Computed values

Crystal & Space group & Functional & Remark & Formation energy [eV per atom] \\
\hline
Mn2CoIn & F-43m & PET-OMat-S (machine-learned potential) & not the ground state & 0.1 \\